Simulation summary

Formula & Symmetry & Case & Functional & Remark & Formation enthalpy [eV] \\
\hline
ordered Si₀.₅Ge₀.₅ & #187 & neutral germanium vacancy defect (Vac_Ge) (site 1 of 3), 36-atom supercell, Ge-rich conditions & DFT-r2SCAN & - & 3.72 \\
Pb₇SnSe₈ & #2 & neutral lead vacancy defect (Vac_Pb) (site 3 of 4), 32 atoms per supercell, pure elements as reference & DFT-r2SCAN & doubtful & 1.52 \\
Sc₂Ag₂SnS₆ & #12 & neutral antisite silver on the scandium sublattice (Ag_Sc), 33 atoms per supercell, pure elements as reference & r2SCAN+SOC & doubtful: it includes the strain energy of another functional's geometry & 6.06 \\
Sr2PtNSb & P4/mmm & neutral Sb vacancy, 30-atom cell, from the pure elements & r2SCAN+SOC & doubtful: it includes the strain energy of another functional's geometry & 1.45 \\
MgIn₂Se₄ & #227 & neutral selenium vacancy defect (Vac_Se), 28 atoms per supercell, pure elements as reference & DFT-r2SCAN & - & 2.70 \\
Mg2Pb2Se3Te & P1 & neutral Se interstitial, 32-atom cell, from the pure elements & BEEF-vdW & doubtful: it includes the strain energy of another functional's geometry & 0.37 \\
La2PdNi3As4 & P-4m2 & neutral As-on-Ni antisite (4-fold site), 30-atom cell, from the pure elements & DFT-PBEsol & - & 0.94 \\
MgPb2Se3 & P-3m1 & neutral Se vacancy (site 3 of 4), 48-atom cell, from the pure elements & DFT-PBEsol & - & 1.92 \\
Ba₃TiFe₂O₉ & #164 & neutral iron vacancy defect (Vac_Fe), 30 atoms per supercell, pure elements as reference & DFT-HSE06 & doubtful: it includes the strain energy of another functional's geometry & 8.40 \\
Cd₃Zn₄Se₇ & #146 & neutral selenium vacancy defect (Vac_Se) (next to 2 Cd and 2 Zn), 28 atoms per supercell, pure elements as reference & DFT-r2SCAN & - & 3.08 \\
CeNi₉Si₂ & #141 & neutral antisite silicon on the nickel sublattice (Si_Ni) (10-fold site), 24 atoms per supercell, pure elements as reference & r2SCAN+rVV10 & doubtful: it includes the strain energy of another functional's geometry & -0.76 \\
Pt₄Pd₃Al & #139 & neutral antisite aluminum on the palladium sublattice (Al_Pd) (next to 4 Pd and 8 Pt), 32 atoms per supercell, pure elements as reference & r2SCAN+D3(BJ)+SOC & doubtful: it includes the strain energy of another functional's geometry & -2.27 \\
CoNi₂AgAl₄ & #123 & neutral antisite nickel on the silver sublattice (Ni_Ag), 32 atoms per supercell, pure elements as reference & SevenNet-0 (machine-learned potential) & - & -1.00 \\
YScO₃ & #146 & neutral oxygen vacancy defect (Vac_O) (site 1 of 2), 30 atoms per supercell, pure elements as reference & SevenNet-l3i5 (machine-learned potential) & - & 6.90 \\
Mo₈Ru & #139 & neutral antisite ruthenium on the molybdenum sublattice (Ru_Mo) (next to 8 Mo), 27-atom supercell, Ru-rich conditions & PET-OMat-S (machine-learned potential) & - & 0.68 \\
Li₂BaNb₂O₇ & #139 & neutral interstitial niobium (Nbᵢ), 24 atoms per supercell, pure elements as reference & DFT-PBEsol & doubtful: a label or description may not fit the structure that was computed & 0.17 \\
In₆AlP₆As & #160 & neutral lithium at an interstitial site (Liᵢ), 42 atoms per supercell, pure elements as reference & DFT (LDA) & doubtful: it includes the strain energy of another functional's geometry & -0.28 \\
ZrO₂ & #12 & neutral zirconium vacancy defect (Vac_Zr) (site 2 of 2), 36-atom supercell, O-rich conditions & DFT-r2SCAN & doubtful: two programs disagree under PBEsol & 6.57 \\
Y3Pt2Zn9 & C2/m & neutral Zn vacancy (9-fold site), 28-atom cell, from the pure elements & DFT-HSE06 & doubtful: it includes the strain energy of another functional's geometry & 1.00 \\
TiNbZn₄ & #216 & neutral antisite titanium on the zinc sublattice (Ti_Zn), 24 atoms per supercell, pure elements as reference & DFT-HSE06 & doubtful: it includes the strain energy of another functional's geometry & 0.56 \\
Hf₄VS₉Te & #156 & neutral hafnium vacancy defect (Va_Hf) (site 3 of 4), 45 atoms per supercell, pure elements as reference & PET-OMat-S (machine-learned potential) & doubtful: it includes the strain energy of another functional's geometry & 6.89 \\
TiPt & #123 & neutral platinum vacancy defect (Vac_Pt), 32-atom supercell, Ti-rich conditions & DFT-r2SCAN & - & 1.47 \\
ordered Ta₀.₅Nb₁.₅O₅ & #1 & neutral antisite tantalum on the niobium sublattice (Ta_Nb) (site 3 of 3), 28 atoms per supercell, pure elements as reference & MACE-MPA-0+D3(BJ) (machine-learned potential) & - & -1.10 \\
WTi₂SnS₈ & #12 & neutral titanium vacancy defect (Vac_Ti), 36 atoms per supercell, pure elements as reference & rev-vdW-DF2 & doubtful: it includes the strain energy of another functional's geometry & 5.85 \\
LiTaCoAl & #216 & neutral tantalum vacancy defect (Vac_Ta), 32 atoms per supercell, pure elements as reference & r2SCAN+rVV10 & - & 2.77 \\
MoSn₃S₄Te₄ & #8 & neutral interstitial molybdenum (Moᵢ), 24 atoms per supercell, pure elements as reference & DFT-PBEsol & - & -0.22 \\
YTlSeTe & #160 & neutral thallium vacancy defect (Vac_Tl), 28 atoms per supercell, pure elements as reference & r2SCAN+SOC & doubtful: it includes the strain energy of another functional's geometry & 0.97 \\
TiSn₃S₆Se₂ & #166 & neutral antisite selenium on the tin sublattice (Se_Sn), 24 atoms per supercell, pure elements as reference & DFT-PBEsol & - & 1.56 \\
Sc₆Sn₂O & #164 & neutral antisite tin on the scandium sublattice (Sn_Sc), 27 atoms per supercell, pure elements as reference & DFT-PBEsol & - & 0.62 \\
NbWS₃Se & #6 & neutral selenium vacancy defect (Vac_Se), 36 atoms per supercell, pure elements as reference & PET-OMAD-S (machine-learned potential) & doubtful: it includes the strain energy of another functional's geometry & 3.32 \\
YRh₂Sn & #194 & neutral tin vacancy defect (Vac_Sn), 32 atoms per supercell, pure elements as reference & DFT-r2SCAN & - & 3.63 \\
La₅LuO₉ & #156 & neutral oxygen vacancy defect (Vac_O) (site 7 of 9), 45 atoms per supercell, pure elements as reference & DFT-HSE06 & doubtful: it includes the strain energy of another functional's geometry & 6.71 \\